With ωB97M-V/SMD//B3LYP-D4, we obtain for the aqueous cleavage of the Si-N bond of Si(NH2)3-NH2 (a cluster model of silicon nitride) by HF (2 further explicit waters, etchant at 1 mol/L, associative path) (remark: this method missed its lab check) a Gibbs energy of the reactant complex relative to the separated reactants (25 °C) of -1.8 kJ/mol, a Gibbs energy of the first transition state relative to the separated reactants (Si-F forms, 25 °C) of 3.9 kJ/mol, a Gibbs energy of the first intermediate relative to the separated reactants (adduct, 25 °C) of -45.9 kJ/mol, a Gibbs energy of the second intermediate relative to the separated reactants (adduct, 25 °C) of -45.6 kJ/mol, a Gibbs energy of the second transition state relative to the separated reactants (Si-N breaks, 25 °C) of -31.6 kJ/mol and a Gibbs energy of the product complex relative to the separated reactants (25 °C) of -95.0 kJ/mol.